First-principles data

| formula | functional | electronic work function φ [eV] | energy of ordering [meV] | film force per width F/w [N/m] | work of separation W_sep [J/m²] |
|---|---|---|---|---|---|
| Ag(100)\|NiO\|NiO\|NiO at +0.4% strain | r2SCAN | 3.82 | 129 | 6.15 | 0.981 |